Simulation summary

When Au2Mg2Ba in No. 139 (-0.75% uniaxial strain along [001]) is calculated with r2SCAN, the density of electronic states g(E) within roughly 0.2 eV on either side of the Fermi level is 0.445 states/eV per atom, the energy relative to the unstrained structure is 0.270 meV/atom and the uniaxial stress (+ tensile, − compressive) is -0.326 GPa.